Q: What does r2SCAN give for Be on Ga's site next to Zr on Ga's site in beta-Ga2O3 (space group C2/m) (in its lowest form at each charge) (remark: not checked against measurements)?
A: The relaxation volume (charge +1, Fermi level at the valence band top) is 1.3 Å³ and the relaxation volume (charge +1, Fermi level at the conduction band bottom) is 8.6 Å³.

Q: What does PBEsol on HSE06 geometries give for a carbon–gallium defect pair (CN–GaAl) in w-AlN (charge +1, spin 1, about C1 symmetry, nucleus: Al with 3 N at 1.85 to 1.89 Å and 1 C at 1.98 Å, 1.98 Å from the atom with the most spin) (remark: the isotropic part lacks core polarization)?
A: The isotropic ²⁷Al hyperfine coupling a is -14.7 MHz and the axial ²⁷Al hyperfine coupling b (A∥ = a + 2b) is 2.10 MHz.

Q: What does ωB97X-D3(BJ) give for the bimolecular gas-phase insertion step GeH2 + B(CH3)3 → CH3B(CH3)GeH2CH3?
A: The transition-state entropy at 298 K and 1 bar (relative to the separated reactants, singlet path, step 2 of 2) is -180.4 J/(mol K) and the zero-point contribution to the transition-state enthalpy (relative to the separated reactants, singlet path, step 2 of 2) is 15.7 kJ/mol.

Q: What does rev-vdW-DF2 give for CHCH(CH)O adsorbed on Rh(100)?
A: The shortest bond from adsorbate C to surface Rh is 1.99 Å, the shortest bond from adsorbate O to surface Rh is 2.04 Å, the longest C-H bond length within the adsorbate is 1.11 Å, the C-C bond length within the adsorbate is 1.51 Å and the C-O bond length within the adsorbate is 1.45 Å.

Task: estimate the PBEsol result for Hf0.5Zr0.5O2:Mg (Pca2₁, 6.25% cation-site substitution, 3.12% of O sites vacant for charge balance) (film orientation (111), +2% biaxial strain, single quasi-random Hf15Zr15Mg2O62 supercell, lowest unconstrained path located for switching 32 formula units) (remark: not checked against measurements).
Answer: switching barrier 13.1 meV per formula unit

Task: estimate the DD-RSH-CAM result for erbium replacing zinc (ErZn) in magnesium zinc selenide (MgZnSe2) (space group P-4m2, tetragonal) (ordered alloy) (remark: the carriers may be the host's own; this method missed its lab check; 4f levels left out).
Answer: transition level above valence band (+1/-1) 3.60 eV and transition level below conduction band (+1/-1) 0.15 eV

Task: estimate the harmonic transition-state theory on RPBE//rev-vdW-DF2 result for cyclo[C(CH2)CHCHCHCH](ads) + O(ads) → cyclo[C(CH)CHCHCHCH](ads) + OH(ads) on Ir(100).
Answer: log10 of the forward rate constant in s⁻¹ (200 °C, per site at unit coverages) -0.1, log10 of the forward rate constant in s⁻¹ (300 °C, per site at unit coverages) 2.1, log10 of the forward rate constant in s⁻¹ (400 °C, per site at unit coverages) 3.7 and log10 of the backward rate constant in s⁻¹ (300 °C, per site at unit coverages) 3.5

Task: estimate the r²SCAN on HSE06 geometries result for a tellurium–vacancy defect pair (TeP–VGa) in zinc-blende GaP (space group F-43m, cubic) (charge -1, spin 1/2, about Cs symmetry, nucleus: P with 4 Ga at 2.36 to 2.38 Å, 3.79 Å from the atom with the most spin, mean of 2 alike) (remark: the isotropic part lacks core polarization).
Answer: isotropic ³¹P hyperfine coupling a 49.2 MHz and axial ³¹P hyperfine coupling b (A∥ = a + 2b) 18.4 MHz

Task: estimate the ωB97X-D3(BJ) result for the product complex of the gas-phase ligand exchange MoH2(EtCp)2 + SiH2Cl2 → MoH(EtCp)2Cl + SiH3Cl (multiplicity: singlet).
Answer: entropy at 298 K and 1 bar relative to the separated reactants -160.9 J/(mol K) and total Hirshfeld charge on the first reactant's atoms 0.35 e

Task: estimate the r2SCAN result for vacancy-mediated beryllium diffusion in W (space group Pm-3n, cubic) (substituting for W, as a complex with a vacant W site) (remark: this method missed its lab check on differences between solutes).
Answer: activation energy of diffusion with equilibrium vacancies 6.34 eV and activation energy of diffusion at a fixed vacancy concentration 2.58 eV

Task: estimate the HSE06 result for Zn on C's site in C (space group Fd-3m) (charge +1, spin 3/2, about Td symmetry, nucleus: Zn with 4 C at 1.82 Å, part of the defect, 1.82 Å from the atom with the most spin) (remark: the isotropic part lacks core polarization).
Answer: isotropic ⁶⁷Zn hyperfine coupling a -51.5 MHz and axial ⁶⁷Zn hyperfine coupling b (A∥ = a + 2b) 0.00 MHz

Task: estimate the transition-state theory on HSE06-D3(BJ)//r²SCAN+rVV10 result for the reaction Si(SiH3)4(g) + H* → Si(SiH3)3* + SiH4(g) (exchange with a surface group; the two bonds swap partners) at a surface Si atom on H-covered Si(111) (1.15 nm² cell) (remark: not checked against measurements).
Answer: log10 of the rate constant of crossing the barrier in s⁻¹ (from the adsorbed state, 400 °C) -6.1, log10 of the rate constant of crossing the barrier in s⁻¹ (from the adsorbed state, 600 °C) -1.8, log10 of the rate constant of crossing the barrier in s⁻¹ (from the adsorbed state, 800 °C) 1.0 and log10 of the rate constant of crossing the barrier in s⁻¹ (from the adsorbed state, 1000 °C) 2.8